cubic Al (space group Fm-3m), brittle cleavage along a (111) sheet of Si solutes occupying Al lattice sites, Γ_Si = 3.63 nm⁻² (1 per 4 primitive 2D cells), cell charge q = 0, cleaved between atomic planes spaced by 2.30 Å by r2SCAN meta-GGA (remark: not checked against measurements) -> rigid ΔW_sep per Si atom (doped minus pure crystal) -0.14 eV, theoretical cohesive strength for rigid-block separation 13.1 GPa, relative change in peak traction with respect to the pure crystal -3.9 %